Simulation summary

3C-SiC [F-43m], V on C's site, charge +1, 2 unpaired electrons, V relaxed off the site, like an interstitial beside a vacancy
functional: DFT-r2SCAN
off-centre shift of vanadium relative to the lattice site: 1.31 Å